{"compound": "a free-standing (010) film of 6 cation layers cut from polar orthorhombic (Pca21) HfO2", "system": "polar axis c, with 1 HCl taken up on each face per 26 Å² cell", "method": "HSE06 on r²SCAN+rVV10 geometries", "remark": "not checked against measurements; the bare film is only metastable; sensitive to the arrangement of H", "IP − IP_bare (each from the bulk valence band edge and averaged over both faces) [eV]": 0.72}
{"compound": "freestanding (100)-oriented ZrO2 thin film 6 cation layers thick, cut from the ferroelectric orthorhombic Pca2_1 phase", "system": "polar axis c, with 3 H2O taken up on each face per 26 Å² cell", "method": "HSE06 on r²SCAN+rVV10 geometries", "remark": "not checked against measurements; the bare film is only metastable; some molecules are loosely bound and turn easily; sensitive to the arrangement of H", "IP − IP_bare (each from the bulk valence band edge and averaged over both faces) [eV]": -1.21}
{"compound": "slab model of the antipolar orthorhombic Pbca Hf0.5Zr0.5O2 (100) surface (free-standing, 6 cation layers)", "system": "indexed on a 10.0 × 5.2 × 5.1 Å cell, Hf and Zr in alternate planes, with 1 HCl taken up on each face per 27 Å² cell", "method": "one-shot HSE06 on r²SCAN+rVV10 orbitals and geometries", "remark": "not checked against measurements; the bare film is only metastable; sensitive to the arrangement of H", "IP − IP_bare (each from the bulk valence band edge and averaged over both faces) [eV]": 0.53}